Calculated properties

- Sn3GeO5 in P21, Li on Sn's site: the study of a defect (r2SCAN, against HSE06's band edges, with one trapped carrier's self-interaction removed) defect formation enthalpy at mid-gap EF under the growth conditions most favourable to the defect -0.09 eV
- epsilon-VO(PO4) in #9, substitutional tin on the phosphorus site: the study of a defect (r2SCAN, against HSE06's band edges) defect formation enthalpy at mid-gap EF under the growth conditions most favourable to the defect 3.55 eV
- Cu2CdGeTe2Se2 in #5, oxygen at an interstitial site: the study of a defect (r2SCAN+rVV10, against HSE06's band edges) defect formation enthalpy at mid-gap EF under the growth conditions most favourable to the defect 1.77 eV, interstitial formation energy at mid-gap (elemental reference) -1.06 eV
- BeSnAsP in Cc, Cd on Sn's site: the study of a defect (r2SCAN, against HSE06's band edges) defect formation enthalpy at mid-gap EF under the growth conditions most favourable to the defect 0.92 eV
- Ga2SiSe in #122, sodium at an interstitial site: the study of a defect (r2SCAN, against HSE06's band edges) defect formation enthalpy at mid-gap EF under the growth conditions most favourable to the defect 1.89 eV, interstitial formation energy at mid-gap (elemental reference) 0.41 eV
- ilmenite-type ZnTiO3, magnesium at an interstitial site: the study of a defect (r2SCAN, against HSE06's band edges) defect formation enthalpy at mid-gap EF under the growth conditions most favourable to the defect 0.12 eV, interstitial formation energy at mid-gap (elemental reference) -2.82 eV
- ordered MgTe0.75S0.25 in #25, substitutional sodium on the magnesium site: the study of a defect (r2SCAN+rVV10, against HSE06's band edges, with one trapped carrier's self-interaction removed) defect formation enthalpy at mid-gap EF under the growth conditions most favourable to the defect 0.29 eV
- Cu2CdGeSeS3 in #8, carbon at an interstitial site: the study of a defect (r2SCAN, against HSE06's band edges) defect formation enthalpy at mid-gap EF under the growth conditions most favourable to the defect 3.94 eV, interstitial formation energy at mid-gap (elemental reference) 3.94 eV
- C6O2F4 in #14, substitutional gallium on the carbon site: the study of a defect (r2SCAN+rVV10, against HSE06's band edges) defect formation enthalpy at mid-gap EF under the growth conditions most favourable to the defect 4.42 eV
- BaMgBiF in #129, substitutional sodium on the magnesium site: the study of a defect (r2SCAN+rVV10, against HSE06's band edges) defect formation enthalpy at mid-gap EF under the growth conditions most favourable to the defect 0.21 eV
- In3AlAs4 in P-43m, Pt on Al's site: the study of a defect (r2SCAN+rVV10, against HSE06's band edges) defect formation enthalpy at mid-gap EF under the growth conditions most favourable to the defect 2.70 eV
- beta-Zn2V2O7 in C2/m, Ga on V's site: the study of a defect (r2SCAN, against HSE06's band edges, with one trapped carrier's self-interaction removed) defect formation enthalpy at mid-gap EF under the growth conditions most favourable to the defect 2.17 eV
- Al4GeO8 in C2/m, interstitial Ni: the study of a defect (r2SCAN, against HSE06's band edges) defect formation enthalpy at mid-gap EF under the growth conditions most favourable to the defect 1.97 eV, interstitial formation energy at mid-gap (elemental reference) 1.90 eV
- ordered Hg0.5Cd0.5Te in #115, phosphorus at an interstitial site: the study of a defect (r2SCAN+rVV10, against HSE06's band edges) defect formation enthalpy at mid-gap EF under the growth conditions most favourable to the defect 2.38 eV, interstitial formation energy at mid-gap (elemental reference) 2.38 eV
- diamond-cubic Ge in Fd-3m, Hf on Ge's site: the study of a defect (r2SCAN, against HSE06's band edges) defect formation enthalpy at mid-gap EF under the growth conditions most favourable to the defect 3.49 eV
- Y3AlO6 in Cmc21, interstitial Au: the study of a defect (r2SCAN, against HSE06's band edges) defect formation enthalpy at mid-gap EF under the growth conditions most favourable to the defect 5.66 eV, interstitial formation energy at mid-gap (elemental reference) 5.66 eV
- Na3Ca3AlP4 in #186, substitutional nickel on the aluminum site: the study of a defect (r2SCAN, against HSE06's band edges) defect formation enthalpy at mid-gap EF under the growth conditions most favourable to the defect 1.05 eV
- CaY2O4 in #227, native yttrium interstitial: the study of a defect (r2SCAN, against HSE06's band edges) defect formation enthalpy at mid-gap EF under the growth conditions most favourable to the defect -2.48 eV, interstitial formation energy at mid-gap (elemental reference) -2.50 eV
- AgCuHgGeTe4 in #82, magnesium at an interstitial site: the study of a defect (r2SCAN, against HSE06's band edges) defect formation enthalpy at mid-gap EF under the growth conditions most favourable to the defect 1.21 eV, interstitial formation energy at mid-gap (elemental reference) -0.78 eV
- Na6ZnS4 in #186, substitutional phosphorus on the sulfur site: the study of a defect (r2SCAN+rVV10, against HSE06's band edges) defect formation enthalpy at mid-gap EF under the growth conditions most favourable to the defect 1.54 eV
- Li2TaNbO6 in #146, sodium at an interstitial site: the study of a defect (r2SCAN, against HSE06's band edges, with one trapped carrier's self-interaction removed) defect formation enthalpy at mid-gap EF under the growth conditions most favourable to the defect 0.62 eV, interstitial formation energy at mid-gap (elemental reference) -0.89 eV
- Ag2CdSiTeSe3 in #8, cobalt at an interstitial site: the study of a defect (r2SCAN+rVV10, against HSE06's band edges) defect formation enthalpy at mid-gap EF under the growth conditions most favourable to the defect 1.62 eV, interstitial formation energy at mid-gap (elemental reference) 1.33 eV
- Al2GeTe in #122, tellurium-site vacancy: the study of a defect (r2SCAN, against HSE06's band edges) defect formation enthalpy at mid-gap EF under the growth conditions most favourable to the defect 2.85 eV
- Ruddlesden-Popper Ba2SnO4 in #139, substitutional vanadium on the tin site: the study of a defect (r2SCAN, against HSE06's band edges) defect formation enthalpy at mid-gap EF under the growth conditions most favourable to the defect 0.58 eV